Calculated properties

With r²SCAN+rVV10, we obtain for a freestanding (001)-oriented rutile SnO2 (P42/mnm) film 10 cation layers thick (23 Å² surface cell, 1 HF added to each of the top and bottom faces) (remark: not checked against measurements; sensitive to the arrangement of H) a mean bond length in cation layer 1 (counted from the face with the higher vacuum level) of 1.992 Å, a mean bond length in cation layer 2 (counted from the face with the higher vacuum level) of 2.057 Å, a mean bond length in cation layer 3 (counted from the face with the higher vacuum level) of 2.061 Å, a mean bond length in cation layer 4 (counted from the face with the higher vacuum level) of 2.061 Å, a mean bond length in cation layer 5 (counted from the face with the higher vacuum level) of 2.060 Å and a mean bond length in cation layer 6 (counted from the face with the higher vacuum level) of 2.060 Å.
With DD-PBE0 on HSE06 geometries, we obtain for an interstitial tungsten atom in cubic GaAs (charge +1, spin 1/2, about C3v symmetry, nucleus: As with 4 Ga at 2.46 to 2.50 Å and 1 W at 2.89 Å, 2.89 Å from the atom with the most spin, mean of 3 alike) a quadrupole coupling eQVzz/h of ⁷⁵As of 68.7 MHz and a net spin on the atom (in its Voronoi cell) of 0.001 electrons.
With LAK on r²SCAN geometries, we obtain for a Zn atom (bonded to 5 O at 1.91 to 2.28 Å) in amorphous Ga-Zn oxide (Ga:Zn = 1:1) (defect-free, quenched sample 4) (remark: such values missed their lab check; a learned potential made the glass) a quadrupole coupling C_Q of ⁶⁷Zn of 35.3 MHz.
With HSE06, we obtain for the Br-decorated Ge dangling-bond defect (two Ge-Ge back bonds, one Ge-O back bond) close to the Ge(001)-GeO2 interface (Ge side of interface 1, d = 0.8 Å) (remark: one site in one model) a net spin moment (charge state 0) of 0.00 μB, a length of the Br atom's shortest bond, to Ge (charge state 0) of 2.291 Å and an intrinsic atomic orbital (IAO) charge of the Br atom (charge state 0) of -0.12 e.